DFT results

Calculations on the reaction Ru(acac)2(CO)2* → Ru(acac)(CO)2* + acac* on Ru(0001) precovered with 7.5 H per nm² (1.59 nm² cell, acac: acetylacetonate) with rev-vdW-DF2 (remark: the saddle is mainly another motion than the bond's breaking) yield a r(Ru···O) of the scissile bond in the transition structure of 2.19 Å, a ν_imag of the transition state (magnitude, slab frozen) of 91 cm^-1, a net atomic Bader charges summed over the adsorbate in the transition state of -1.22 e and a ZPE correction to the forward barrier of -0.06 eV.